Computed values

The reaction Sr-O + H2 → Sr-H + H-O of one molecule with one Sr-O bond in SrTiO3 (amorphous) (at one 2.59 Å bond picked as typical, with the attacked Sr bonded to 7 O, and the leaving O to 1 Ti and 3 Sr at angles of 89°, 97° and 110° to the bond, with the molecule beside it, before it reacts) was studied in r2SCAN+rVV10 (remark: a learned potential made the glass; other bonds change too), where its leaving-group distance d(Sr–O_lg) at the attacked Sr equals 2.74 Å, its Sr(attacked)–H(attacking, from the molecule) distance equals 2.51 Å, its r(attacking H···transferred H) equals 0.76 Å and its distance between the leaving-group oxygen and the transferring hydrogen equals 2.29 Å.